Calculated properties

Formula & Case & Method & Remark & Mo 3d5/2 binding energy (referenced to the Fermi level, calibrated to one measured line) [eV] & XPS chemical shift of Mo 3d5/2 from the substrate component [eV] \\
\hline
bare Mo(110) & surface Mo atom (bonded to H and 10 Mo; level with the adsorbate-free surface's top heavy atom; one of 6 alike) beside reacted GeH4 (split into GeH (on Mo) and 3 × H (on Mo)), coverage 0.89 per nm² & RPBE ΔSCF on r²SCAN+rVV10 geometries & its lab check passed, but had no case like this; other products may be lower & 227.71 & -0.19 \\